Calculated properties

When hafnium zirconate (I41/a) is calculated with DFT (PBEsol) (remark: doubtful), the hole conductivity effective mass (directional harmonic mean) is 1.553 m0.
When Sc2AlN3 (Imm2) is calculated with DFT (PBEsol), the hole conductivity effective mass (directional harmonic mean) is 2.058 m0, the G_VRH is 53.22 GPa, the E_Hill is 143.9 GPa, the νH is 0.352 and the isotropic aggregate VP is 8.272 km s⁻¹.
When Mg6ZnO7 (R-3m) (under biaxial strain of -2.25% in the (10-10) plane) is calculated with DFT (PBEsol), the hole conductivity effective mass (directional harmonic mean) is 1.671 m0, the strain energy is 11.99 meV/atom and the mean in-plane stress σ∥ (positive = tensile) is -9.184 GPa.
When Ga2AlBN4 (Pm) (-3% biaxial strain in the (001) plane) is calculated with rSCAN (remark: doubtful), the hole conductivity effective mass (directional harmonic mean) is 0.610 m0.
We ran PBE+D3(BJ) on cuprous tetrachloroaluminate (P2/m) (uniaxial strain ε = -1.2% along [100]) (remark: doubtful) and found that its hole conductivity effective mass (directional harmonic mean) is 4.553 m0.
When Mo4Se7Te (Pm) (+4.5% biaxial strain in the (001) plane, other dimensions held) is calculated with r²SCAN+rVV10, the hole conductivity effective mass (directional harmonic mean) is 0.762 m0.
When Al2PAs (P3m1) (under biaxial strain of -4.5% in the (11-20) plane) is calculated with PBE+D3, the hole conductivity effective mass (directional harmonic mean) is 0.389 m0, the strain energy is 42.90 meV/atom and the mean in-plane stress σ∥ (positive = tensile) is -6.759 GPa.
When Ge3Hf3N8 (Pm) is calculated with PBE+rVV10L (remark: doubtful), the hole conductivity effective mass (directional harmonic mean) is 1.361 m0.